Simulation summary

Calculations on rhombohedral C₂HfMo [R-3m] with r²SCAN yield a formation energy from the elements of -0.53 eV/atom. With r²SCAN, we obtain for monoclinic GdO₁₂PaZr₄ [C2/m] a formation energy from the elements of -3.76 eV/atom.